Calculations on cubic stannic sulfide (SnS2) [Fd-3m] with HSE06+D3(BJ) (remark: doubtful: it includes the strain energy of another functional's geometry) yield a ΔE vs. 1T structure of 2.73 meV atom⁻¹.